With SevenNet-l3i5 (machine-learned potential), we obtain for PbCu$_3$Te$_2$Se$_2$ (space group Fmm2, orthorhombic) (remark: without LO-TO splitting) a highest phonon wavenumber at q = 0 (without LO–TO splitting) of 203 cm⁻¹.
Calculations on EuPt (space group Cmcm, orthorhombic) with PET-OMat-S (machine-learned potential) (remark: without LO-TO splitting) yield a highest phonon wavenumber at q = 0 (without LO–TO splitting) of 114 cm⁻¹.
With HSE06 hybrid DFT, we obtain for YPdSi (space group P63/mmc) (remark: without LO-TO splitting) a highest phonon wavenumber at q = 0 (without LO–TO splitting) of 304 cm⁻¹.
With SevenNet-0 (machine-learned potential), we obtain for Co2Cu7Sn3 (space group P3m1) (remark: without LO-TO splitting) a highest phonon wavenumber at q = 0 (without LO–TO splitting) of 193 cm⁻¹.
With DFT (PBEsol), we obtain for SnGe$_3$S$_4$ (space group Pmmm, orthorhombic) (remark: without LO-TO splitting) a highest phonon wavenumber at q = 0 (without LO–TO splitting) of 240 cm⁻¹.
With r2SCAN meta-GGA, we obtain for scheelite-type rubidium perrhenate (+1% biaxial strain in the (100) plane) (remark: without LO-TO splitting) a highest phonon wavenumber at q = 0 (without LO–TO splitting) of 999 cm⁻¹.
Calculations on CdGeI$_4$ (space group C2/m, monoclinic) with r2SCAN+rVV10 (remark: without LO-TO splitting) yield a highest phonon wavenumber at q = 0 (without LO–TO splitting) of 161 cm⁻¹.
Calculations on Al$_3$Mo$_2$Cu (space group P4/mmm, tetragonal) with PET-OMat-S (machine-learned potential) (remark: without LO-TO splitting) yield a highest phonon wavenumber at q = 0 (without LO–TO splitting) of 348 cm⁻¹.
Calculations on Ba$_4$MgO$_5$ (space group I4/m, tetragonal) with DFT (PBEsol) (remark: without LO-TO splitting) yield a highest phonon wavenumber at q = 0 (without LO–TO splitting) of 367 cm⁻¹.
Calculations on MnPt$_2$Al$_4$ (space group R-3m, rhombohedral) with SevenNet-0 (machine-learned potential) (remark: without LO-TO splitting) yield a highest phonon wavenumber at q = 0 (without LO–TO splitting) of 288 cm⁻¹.
With MACE-MPA-0 (machine-learned potential), we obtain for LiH$_3$N$_3$C$_3$Se$_3$Cl (space group R3m, rhombohedral) (remark: doubtful: it relaxed to a cell whose proportions differ from the given one's by over 8%; without LO-TO splitting) a highest phonon wavenumber at q = 0 (without LO–TO splitting) of 3363 cm⁻¹.
Calculations on Fe3Ir13 (space group Amm2) with PET-OMat-S (machine-learned potential) (remark: without LO-TO splitting) yield a highest phonon wavenumber at q = 0 (without LO–TO splitting) of 210 cm⁻¹.
With PET-OMAD-S (machine-learned potential), we obtain for Na$_2$AgP (space group Cmcm, orthorhombic) (remark: without LO-TO splitting) a highest phonon wavenumber at q = 0 (without LO–TO splitting) of 320 cm⁻¹.
With HISS, we obtain for Ba$_5$Mg (space group P4/mmm, tetragonal) (remark: without LO-TO splitting) a highest phonon wavenumber at q = 0 (without LO–TO splitting) of 154 cm⁻¹.
With SevenNet-l3i5 (machine-learned potential), we obtain for Fe2MnPd (space group Fm-3m) (remark: without LO-TO splitting) a highest phonon wavenumber at q = 0 (without LO–TO splitting) of 208 cm⁻¹.
Calculations on LaNiAs$_2$ (space group P4/nmm, tetragonal) with MACE-MPA-0 (machine-learned potential) (remark: without LO-TO splitting) yield a highest phonon wavenumber at q = 0 (without LO–TO splitting) of 216 cm⁻¹.
With r2SCAN meta-GGA, we obtain for Pd$_3$In$_2$ (space group P-3m1, trigonal) (remark: without LO-TO splitting) a highest phonon wavenumber at q = 0 (without LO–TO splitting) of 187 cm⁻¹.
Calculations on LiMgNiPb (space group F-43m, cubic) with MACE-MPA-0 (machine-learned potential) (remark: without LO-TO splitting) yield a highest phonon wavenumber at q = 0 (without LO–TO splitting) of 320 cm⁻¹.
Calculations on YSe (space group Fm-3m) (on the lattice of YPo) with r2SCAN meta-GGA (remark: without LO-TO splitting) yield a highest phonon wavenumber at q = 0 (without LO–TO splitting) of 96 cm⁻¹.
With PET-OMat-S (machine-learned potential), we obtain for Zr$_3$NbAl$_2$C$_2$ (space group P3m1, trigonal) (remark: without LO-TO splitting) a highest phonon wavenumber at q = 0 (without LO–TO splitting) of 600 cm⁻¹.
With DFT (PBEsol), we obtain for Sr$_2$Ni$_3$ZnGa$_4$ (space group P-4m2, tetragonal) (remark: without LO-TO splitting) a highest phonon wavenumber at q = 0 (without LO–TO splitting) of 217 cm⁻¹.
With PET-OMat-S (machine-learned potential), we obtain for Sr2CdPd4Sb3 (space group P-4m2) (remark: without LO-TO splitting) a highest phonon wavenumber at q = 0 (without LO–TO splitting) of 183 cm⁻¹.
Calculations on Cd$_3$Zn$_2$Se$_2$Te$_3$ (space group R3m, rhombohedral) with Stillinger-Weber (force field) (remark: without LO-TO splitting) yield a highest phonon wavenumber at q = 0 (without LO–TO splitting) of 293 cm⁻¹.
Calculations on a 2D form of arsenic triselenide (-1.2% biaxial strain in its plane) with DFT (PBEsol) (remark: without LO-TO splitting) yield a highest phonon wavenumber at q = 0 (without LO–TO splitting) of 259 cm⁻¹.